Simulation summary

r2SCAN gives Sr4As2O [I4/mmm] a density of 4.46 g/cm^3, an E_compound − E_competing phases of -41 meV per atom and an E_coh of 4.10 eV per atom.
HSE06 gives MnCeSr2O6 [P21/c, no. 14] a theoretical band gap of 3.80 eV.
r2SCAN gives Sn7Sc3 [Cmmm, no. 65] (face: (0 1 0)) an E_surf of the energetically most favourable (010) termination of 0.39 J m⁻² and a (010) work function for the energetically most favorable termination of 4.24 eV.
the study of a defect (r²SCAN, against HSE06's band edges, with one trapped carrier's self-interaction removed) predicts that Sb on the Bi site (Sb_Bi) in Bi2Se3O10 [C2/c, no. 15] has a mid-gap defect formation energy in the most favourable chemical-potential limit of 0.85 eV.
r²SCAN+U (on a learned potential's structures, which DFT didn't relax again where its forces were small, with any size correction from that potential's own relaxations) predicts that Co5Fe3P6O24 [P-1, no. 2] (ion: Cu, by: interstitial, directions: 1) (remark: here with no correction for the supercell's size) has an E_m (Cu_i, lowest-barrier path) of 1.251 eV.
r²SCAN+U predicts that a neutral O vacancy (V_O) in Co2Li4Si3O10 [C2/c, no. 15] has a change in total supercell magnetisation on introducing a vacancy of 0.00 μ_B.
r2SCAN gives In16ReTi47 [Cm, no. 8] a bulk elastic modulus of 103 GPa.
a learned potential, in random cells that it relaxed and DFT didn't gives Lu3Co2Si3 [Cmcm] (pair: Co Si) an ordering energy ΔE_ord from a machine-learned interatomic potential, in cells optimised with that potential and not with DFT of 231 meV per atom.
r2SCAN gives ZrHfCN [R3m, no. 160] a bulk elastic modulus of 255 GPa.
PBE0 predicts that HfZnO3 [R-3c, no. 167] has a theoretical band gap of 5.94 eV.
r²SCAN+rVV10 gives CuRuO4 [Cmmm] a magnetization M of 0.00 Bohr magnetons per atom.
HSE06 gives SrBi2Ta2O9 [I4/mmm] a theoretical direct band gap of 4.12 eV and a theoretical band-gap energy (incl. SOC) of 3.16 eV. Experiment gives SrBi2Ta2O9 (Cmc21) a band gap of 3.94 eV (photoconductivity).
G0W0 from r²SCAN predicts that AgHg2AlTe4 [I-42m] (start: r²SCAN) has a minimum direct G0W0 band gap (r2SCAN starting point) of 0.99 eV and a difference between the direct and fundamental band gaps (G0W0 from r2SCAN) of 0.00 eV.
r2SCAN predicts that Ir2Hf3Y [Pmc21, no. 26] has a shear modulus of 42 GPa and a Young's modulus (Y) of 113 GPa.
r2SCAN gives the (001) surface plane of Zr2HfSi2 [P4/mbm, no. 127] (remark: on the Zr side of (001), next to Zr) a dissociative adsorption barrier of gas-phase CH4 (r2SCAN) of 0.412 eV, an activation barrier E_a for CH4(ads) dissociation calculated with the r2SCAN functional of 0.59 eV and an E_TS for CH4 dissociation in r2SCAN of 0.41 eV.
r2SCAN predicts that the (110) surface plane of SnMgAsP [I212121, no. 24] has a γ_surf of 0.73 J m⁻².
r²SCAN+rVV10 predicts that a neutral Pd vacancy (V_Pd) in PdNa2S2 [Cmc21, no. 36] has a change in total supercell magnetisation on introducing a vacancy of 0.00 μ_B.
r2SCAN predicts that Ga16Co3Gd4 [P4/mmm, no. 123] has a magnetization M of 0.00 Bohr magnetons per atom.
r2SCAN gives the (103) surface of CaAl2Ge2 [I4/mmm] a work function Φ of 3.85 eV.
r²SCAN+rVV10 gives the (111) surface of Th3Sn2N2 [C2/m] a γ_surf of 1.07 J m⁻².
HSE06 gives CdAl4Sb4S [I-4] a theoretical direct band gap of 1.71 eV and a theoretical band-gap energy (incl. SOC) of 1.54 eV.
r²SCAN+U gives LiTiVO4 [P4322] an E_form of -2.85 eV per atom.
r2SCAN gives NbIn31P32 [P-43m] a bulk elastic modulus of 69 GPa.
a learned potential, on slabs that it relaxed and DFT didn't predicts that β-V2Mn2O7 [C2/m, no. 12] has a ⟨γ⟩_Wulff (MLIP-relaxed slabs, not DFT-relaxed) of 0.67 J m⁻², a Wulff area fraction of the main facet family from slabs relaxed with a machine-learning potential but not with DFT of 38 %, an equilibrium crystal shape (ECS) flatness (slabs relaxed by ML potential, not DFT) of 1.18, an equilibrium morphology elongation (slabs optimised with an ML potential, not with DFT) of 1.139 and an ECS sphericity from MLFF-relaxed slabs without DFT relaxation of 0.92.
r2SCAN gives Sc7Mg48BiLi8O64 [I4/mmm, no. 139] a density of 3.79 g/cm^3, an E_compound − E_competing phases of 38 meV per atom and an E_coh of 5.36 eV per atom.
r²SCAN+U gives NiC2O4 [P21/c, no. 14] a magnetization M of 0.00 Bohr magnetons per atom.
r²SCAN+rVV10 predicts that the (10-10) surface plane of Al3PdSc3Si2 [P-62m, no. 189] has a work function Φ of 3.37 eV.
r2SCAN gives TbOBr [R-3m, no. 166] an electron DOS mass of 2.83 m0, a density of states effective mass of holes m_dh of 3.02 m0, a minimum energy separation to the next conduction band for states near the CBM of 0.65 eV, a m*_e along the lightest axis of 0.59 m0, a splitting between the spin-up and spin-down conduction band minima of 0.00 eV and an interband spacing to the next-higher band at the electron band edge of 0.69 eV.
r2SCAN gives Ir2Hf [Cmmm, no. 65] an E_form of -0.92 eV per atom.
HSE06 gives CsLiCdTe2 [I-4m2] a volume per atom of 34.6 A^3/atom.
HSE06 predicts that Sn2Bi2S5 [P-3m1, no. 164] has a theoretical band gap of 0.69 eV.
a fit to the RPA's screening (on r²SCAN's bands) predicts that α-VNaO3 has a reciprocal screening length of 1.30 Å⁻¹.